Compound & System & Theory & Remark & Isotropic ¹⁷O hyperfine coupling [MHz] & Principal ¹⁷O hyperfine value (smallest in size) [MHz] & Principal ¹⁷O hyperfine value (middle in size) [MHz] & Principal ¹⁷O hyperfine value (largest in size) [MHz] \\
\hline
amorphous oxide of Ga and Zn in the atomic ratio 1:5 & O atom (neighbours Ga at 1.86 Å (which has 3 O), Zn at 2.01 Å (4 O), Zn at 2.04 Å (4 O), Zn at 2.05 Å (4 O); 2.9 Å from the defect) at an O vacancy (charge +1; the missing O was bonded to 2 Ga and 1 Zn; nearest metals Ga at 1.6 Å, Zn at 2.0 Å, Ga at 2.9 Å, Zn at 3.0 Å and Ga at 3.4 Å) & r²SCAN & not checked against measurements; a learned potential made the glass; this form is never the stable one in HSE06 & -51.1 & -39.0 & -39.3 & -75.0 \\
amorphous In-Ga-Zn-O (In:Ga:Zn = 5:1:6) & O atom (neighbours Zn at 1.95 Å (which has 4 O), Zn at 2.06 Å (4 O), In at 2.14 Å (4 O), In at 2.24 Å (6 O); 2.94 Å from the defect) at an O vacancy (charge +1; the missing O was bonded to 2 In and 1 Ga; nearest metals Ga at 1.6 Å, In at 2.0 Å, Zn at 3.2 Å, Zn at 3.3 Å and In at 3.3 Å) & LAK on r2SCAN geometries & not checked against measurements; a learned potential made the glass; this form is never the stable one in HSE06 & -24.6 & -13.8 & -14.1 & -46.0 \\
amorphous InGaZnO₄ quenched at 270 K/ps & O atom (neighbours Ga at 1.82 Å (which has 4 O), In at 2.03 Å (4 O), Zn at 2.18 Å (3 O); 1.95 Å from the defect) at an O vacancy holding one H (charge 0; as H on metal; the missing O was bonded to 1 In, 1 Ga and 1 Zn; nearest metals Zn at 1.4 Å, Ga at 2.0 Å, In at 3.0 Å, In at 3.2 Å and Ga at 3.3 Å) & LAK on r2SCAN geometries & not checked against measurements; a learned potential made the glass; it may ionize in a larger cell; this form is never the stable one in HSE06 & -55.0 & -37.3 & -37.9 & -89.9 \\
amorphous In-Ga-Zn oxide (In:Ga:Zn = 1:2:1) & O atom (neighbours Ga at 1.84 Å (which has 4 O), Zn at 2.06 Å (4 O), In at 2.25 Å (6 O); 2.88 Å from the defect) at interstitial H (charge 0; as H on metal; nearest metals Zn at 1.6 Å, Ga at 2.6 Å, Zn at 3.2 Å, Ga at 3.4 Å and In at 3.4 Å) & LAK on r2SCAN geometries & a learned potential made the glass; the structure isn't a minimum in HSE06; this form is never the stable one in HSE06 & -34.1 & -19.3 & -19.7 & -63.3 \\
amorphous Ga-Zn oxide (Ga:Zn = 1:1) & O atom (neighbours Ga at 1.89 Å (which has 4 O), Zn at 2.02 Å (3 O), Ga at 2.04 Å (4 O), Zn at 2.19 Å (4 O); 2.15 Å from the defect) at an O vacancy (charge +1; the missing O was bonded to 1 Ga and 2 Zn; nearest metals Ga at 1.6 Å, Zn at 1.9 Å, Zn at 1.9 Å, Zn at 3.4 Å and Zn at 3.5 Å) & LAK on r2SCAN geometries & not checked against measurements; a learned potential made the glass; this form is never the stable one in HSE06 & -74.9 & -66.5 & -66.8 & -91.3 \\
amorphous oxide of In and Zn in the atomic ratio 2:1 & O atom (neighbours Zn at 1.98 Å (which has 4 O), Zn at 2.03 Å (5 O), In at 2.21 Å (6 O), In at 2.30 Å (5 O); 2.4 Å from the defect) at interstitial H (charge 0; as H on metal; nearest metals Zn at 1.7 Å, In at 2.3 Å, Zn at 2.4 Å, Zn at 2.6 Å and In at 3.2 Å) & r²SCAN & a learned potential made the glass; the structure isn't a minimum in HSE06; this form is never the stable one in HSE06 & -24.1 & -8.6 & -9.2 & -54.6 \\
amorphous In-Zn oxide (In:Zn = 1:3) & O atom (neighbours Zn at 1.96 Å (which has 4 O), Zn at 2.01 Å (4 O), Zn at 2.12 Å (5 O), In at 2.21 Å (6 O); H at 2.19 Å; 2.19 Å from the defect) at interstitial H (charge 0; as H on metal; nearest metals Zn at 1.9 Å, Zn at 2.2 Å, Zn at 2.7 Å, Zn at 2.7 Å and Zn at 2.9 Å) & HSE06 on r2SCAN geometries & a learned potential made the glass; this form is never the stable one in HSE06 & -62.0 & -36.0 & -36.0 & -112 \\
amorphous oxide of In and Ga in the atomic ratio 3:1 & O atom (neighbours Ga at 1.93 Å (which has 5 O), In at 2.08 Å (4 O), In at 2.24 Å (6 O), In at 2.30 Å (5 O); 2.91 Å from the defect) at an O vacancy (charge +1; the missing O was bonded to 3 In; nearest metals In at 2.1 Å, In at 2.3 Å, In at 2.4 Å, In at 2.8 Å and Ga at 3.7 Å) & HSE06 on r2SCAN geometries & not checked against measurements; a learned potential made the glass; it may ionize in a larger cell; this form is never the stable one in HSE06 & -71.6 & -59.4 & -60.1 & -95.3 \\
amorphous In-Ga-Zn-O (In:Ga:Zn = 1:3:6) & O atom (neighbours Ga at 1.87 Å (which has 3 O), Ga at 1.96 Å (5 O), Zn at 2.19 Å (4 O), In at 2.32 Å (6 O); 4.8 Å from the defect) at an O vacancy holding one H (charge 0; as H on metal; the missing O was bonded to 1 Ga and 3 Zn; nearest metals Ga at 1.8 Å, Zn at 1.9 Å, Zn at 2.2 Å, Zn at 2.7 Å and Zn at 3.3 Å) & LAK on r2SCAN geometries & not checked against measurements; a learned potential made the glass; this form is never the stable one in HSE06 & -43.9 & -33.7 & -33.9 & -64.2 \\
amorphous oxide of Ga and Zn in the atomic ratio 5:1 & O atom (neighbours Ga at 1.86 Å (which has 4 O), Ga at 1.88 Å (4 O), Zn at 1.97 Å (4 O); H at 2.27 Å; 2.27 Å from the defect) at interstitial H (charge 0; as H on metal; nearest metals Zn at 1.8 Å, Zn at 2.3 Å, Ga at 2.5 Å, Ga at 2.9 Å and Ga at 3.1 Å) & LAK on r2SCAN geometries & a learned potential made the glass; this form is never the stable one in HSE06 & -52.3 & -32.8 & -33.1 & -90.9 \\
amorphous oxide of Ga and Zn in the atomic ratio 1:2 & O atom (neighbours Zn at 1.87 Å (which has 3 O), Zn at 1.88 Å (4 O), Zn at 1.98 Å (4 O); 2.46 Å from the defect) at interstitial H (charge 0; as a hydroxyl; nearest metals Ga at 2.4 Å, Zn at 2.5 Å, Ga at 2.6 Å, Zn at 2.7 Å and Zn at 2.8 Å) & HSE06 on r2SCAN geometries & not checked against measurements; a learned potential made the glass; this form is never the stable one in HSE06 & -67.0 & -55.7 & -56.3 & -89.1 \\
amorphous oxide of In and Ga in the atomic ratio 1:5 & O atom (neighbours Ga at 1.88 Å (which has 4 O), Ga at 1.98 Å (5 O), Ga at 2.10 Å (5 O), Ga at 2.23 Å (6 O); H at 2.25 Å; 2.25 Å from the defect) at interstitial H (charge 0; as H on metal; nearest metals Ga at 2.1 Å, Ga at 2.2 Å, Ga at 2.9 Å, Ga at 2.9 Å and In at 3.1 Å) & HSE06 on r2SCAN geometries & a learned potential made the glass; the structure isn't a minimum in HSE06; this form is never the stable one in HSE06 & -28.6 & -14.6 & -14.9 & -56.1 \\
amorphous In-Ga-Zn-O (In:Ga:Zn = 3:2:1) & O atom (neighbours Zn at 2.03 Å (which has 5 O), In at 2.13 Å (5 O), In at 2.17 Å (5 O), In at 2.19 Å (4 O); 2.76 Å from the defect) at an O vacancy (charge +1; the missing O was bonded to 3 In and 1 Ga; nearest metals In at 1.9 Å, In at 2.3 Å, In at 2.5 Å, Ga at 2.8 Å and In at 3.8 Å) & r²SCAN & not checked against measurements; a learned potential made the glass; it may ionize in a larger cell; this form is never the stable one in HSE06 & -107 & -93.0 & -94.0 & -133 \\
amorphous In-Ga-Zn oxide (In:Ga:Zn = 1:1:2) & O atom (neighbours Zn at 2.01 Å (which has 4 O), In at 2.08 Å (4 O), In at 2.19 Å (6 O), In at 2.20 Å (6 O); 4.0 Å from the defect) at an O vacancy holding one H (charge 0; as H on metal; the missing O was bonded to 1 In and 2 Zn; nearest metals Zn at 1.8 Å, Zn at 2.2 Å, Zn at 2.8 Å, In at 3.0 Å and Zn at 3.3 Å) & HSE06 on r2SCAN geometries & not checked against measurements; a learned potential made the glass; it may ionize in a larger cell; this form is never the stable one in HSE06 & -87.0 & -76.0 & -76.0 & -108 \\
amorphous In-Ga-Zn-O (In:Ga:Zn = 3:1:2) & O atom (neighbours Zn at 1.87 Å (which has 3 O), Zn at 1.97 Å (4 O), In at 2.14 Å (6 O); 3.0 Å from the defect) at an O vacancy (charge +1; the missing O was bonded to 1 In, 1 Ga and 2 Zn; nearest metals Ga at 2.0 Å, Zn at 2.1 Å, Zn at 2.3 Å, In at 2.6 Å and Ga at 3.3 Å) & r²SCAN & not checked against measurements; a learned potential made the glass; this form is never the stable one in HSE06 & -13.0 & -7.5 & -7.7 & -23.8 \\
amorphous oxide of In and Ga in the atomic ratio 1:2 & O atom (neighbours Ga at 1.85 Å (which has 4 O), Ga at 1.88 Å (4 O), In at 2.09 Å (5 O); 2.36 Å from the defect) at interstitial H (charge 0; as H on metal; nearest metals Ga at 2.0 Å, Ga at 2.7 Å, Ga at 2.8 Å, Ga at 3.0 Å and Ga at 3.1 Å) & r²SCAN & a learned potential made the glass; this form is never the stable one in HSE06 & -39.1 & -30.2 & -30.8 & -56.4 \\
amorphous In-Ga-Zn-O (In:Ga:Zn = 1:1:4) & O atom (neighbours Ga at 1.93 Å (which has 3 O), Ga at 1.93 Å (4 O), Zn at 2.00 Å (5 O), Zn at 2.12 Å (4 O); 2.09 Å from the defect) at an O vacancy (charge +1; the missing O was bonded to 2 Ga and 1 Zn; nearest metals Ga at 1.6 Å, Zn at 1.8 Å, Ga at 2.0 Å, Ga at 3.3 Å and Ga at 3.4 Å) & r²SCAN & not checked against measurements; a learned potential made the glass; it may ionize in a larger cell; this form is never the stable one in HSE06 & -69.7 & -63.4 & -63.5 & -82.2 \\
amorphous In-Ga-Zn oxide (In:Ga:Zn = 1:3:2) & O atom (neighbours Ga at 1.83 Å (which has 4 O), Zn at 1.97 Å (3 O), In at 2.12 Å (5 O); H at 2.08 Å; 2.08 Å from the defect) at an O vacancy holding two H (charge +1; as two H on metals; the missing O was bonded to 1 In, 1 Ga and 2 Zn; nearest metals Ga at 1.7 Å, Zn at 1.9 Å, Zn at 2.3 Å, In at 2.8 Å and Zn at 3.5 Å) & HSE06 on r2SCAN geometries & a learned potential made the glass; this form is never the stable one in HSE06 & -101 & -68.0 & -69.0 & -167 \\
amorphous oxide of Ga and Zn in the atomic ratio 2:1 & O atom (neighbours Ga at 1.82 Å (which has 3 O), Ga at 1.88 Å (4 O), Zn at 2.01 Å (4 O); 1.62 Å from the defect) at an O vacancy (charge +1; the missing O was bonded to 3 Ga; nearest metals Ga at 1.5 Å, Ga at 2.2 Å, Ga at 2.6 Å, Zn at 3.3 Å and Ga at 3.3 Å) & r²SCAN & not checked against measurements; a learned potential made the glass; this form is never the stable one in HSE06 & -49.3 & -39.0 & -39.4 & -69.4 \\
amorphous In-Ga-Zn-O (In:Ga:Zn = 10:1:1) & O atom (neighbours In at 2.05 Å (which has 3 O), In at 2.08 Å (6 O), In at 2.15 Å (5 O); 4.97 Å from the defect) at an O vacancy holding one H (charge 0; as H on metal; the missing O was bonded to 3 In; nearest metals In at 2.1 Å, In at 2.1 Å, In at 3.1 Å, In at 3.7 Å and Ga at 3.7 Å) & LAK on r2SCAN geometries & not checked against measurements; a learned potential made the glass; it may ionize in a larger cell; this form is never the stable one in HSE06 & -62.7 & -55.2 & -55.7 & -77.2 \\
amorphous In-Ga-Zn-O (In:Ga:Zn = 2:1:3) & O atom (neighbours Zn at 1.88 Å (which has 4 O), Zn at 1.93 Å (3 O), In at 2.13 Å (6 O); 2.49 Å from the defect) at interstitial H (charge 0; as H on metal; nearest metals Zn at 1.6 Å, Zn at 1.7 Å, Zn at 1.9 Å, Zn at 3.2 Å and Zn at 3.2 Å) & LAK on r2SCAN geometries & a learned potential made the glass; the structure isn't a minimum in HSE06; this form is never the stable one in HSE06 & -29.2 & -13.9 & -14.2 & -59.5 \\
amorphous In-Ga-Zn-O (In:Ga:Zn = 1:4:1) & O atom (neighbours Ga at 1.82 Å (which has 4 O), Ga at 1.85 Å (3 O), Ga at 2.02 Å (5 O); 2.91 Å from the defect) at an O vacancy (charge +1; the missing O was bonded to 1 In and 2 Ga; nearest metals Ga at 1.7 Å, In at 2.2 Å, Ga at 2.7 Å, In at 3.4 Å and Ga at 3.4 Å) & HSE06 on r2SCAN geometries & not checked against measurements; a learned potential made the glass; this form is never the stable one in HSE06 & -72.5 & -64.8 & -65.6 & -87.1 \\
amorphous In-Ga oxide (In:Ga = 2:1) & O atom (neighbours In at 2.17 Å (which has 5 O), In at 2.18 Å (6 O), In at 2.22 Å (5 O), In at 2.29 Å (6 O); 3.82 Å from the defect) at an O vacancy holding one H (charge 0; as H on metal; the missing O was bonded to 2 In and 1 Ga; nearest metals In at 1.9 Å, In at 2.0 Å, Ga at 2.7 Å, In at 3.4 Å and In at 3.6 Å) & HSE06 on r2SCAN geometries & not checked against measurements; a learned potential made the glass; it may ionize in a larger cell; this form is never the stable one in HSE06 & -58.9 & -46.2 & -46.9 & -83.6 \\
amorphous form of Ga₂O₃ & O atom (neighbours Ga at 1.88 Å (which has 3 O), Ga at 1.90 Å (4 O), Ga at 1.92 Å (5 O); 2.95 Å from the defect) at an O vacancy (charge +1; the missing O was bonded to 4 Ga; nearest metals Ga at 1.8 Å, Ga at 2.2 Å, Ga at 2.2 Å, Ga at 2.3 Å and Ga at 3.4 Å) & HSE06 on r2SCAN geometries & not checked against measurements; a learned potential made the glass; this form is never the stable one in HSE06 & -40.4 & -31.2 & -31.6 & -58.5 \\